First-principles data

[r2SCAN + spin-orbit coupling] Ba2LuSbO6 (space group Fm-3m), electrons: Seebeck coefficient at 600 K (doping 1e+18 per cm³) = -457 μV/K, Seebeck coefficient at 600 K (doping 1e+19 per cm³) = -263 μV/K, Seebeck coefficient at 600 K (doping 1e+20 per cm³) = -101 μV/K